barium cobalt ruthenium phosphide (BaCoRuP₂) (space group #119)
functional: r2SCAN+rVV10
density ρ: 6.41 g cm⁻³
energy relative to competing phases: 5 meV per atom
E_coh per atom: 5.16 eV atom⁻¹
density of states at the Fermi energy: 0.33 per eV per atom

Cu2O (space group Pn-3m)
functional: DFT-r2SCAN
density ρ: 6.21 g cm⁻³
energy relative to competing phases: 27 meV per atom
E_coh per atom: 4.03 eV atom⁻¹
experiment: density = 6 g/cm³ (cubic), cohesive energy = 3.77 eV per atom (heats of formation)

bismuth zirconium oxide (Bi₆ZrO₁₂) (space group #148), (101̄0) face
functional: DFT-r2SCAN
work function: 5.14 eV

Fe₂Zn intermetallic (space group #164), (202̄1) face
functional: r2SCAN+rVV10
work function: 3.96 eV

CuZr4S8 (space group F-43m)
functional: DFT-r2SCAN
attenuation length at a wavelength of 30.4 nm from time-dependent DFT: 18.7 nm
attenuation length at a wavelength of 58.4 nm from time-dependent DFT: 14.9 nm
reflectance at a wavelength of 30.4 nm from time-dependent density functional theory: 0.76 %
reflectance at a wavelength of 58.4 nm from time-dependent density functional theory: 13.3 %

CoRu₃ intermetallic (space group #65)
functional: DFT-r2SCAN
cell volume per atom: 12.9 Å^3/atom

copper iron oxide (CuFeO₃) (space group #62)
functional: r2SCAN+U
incompressibility: 43 GPa

DyRu2Si2 (space group I4/mmm)
functional: DFT-r2SCAN
E_f: -0.97 eV atom⁻¹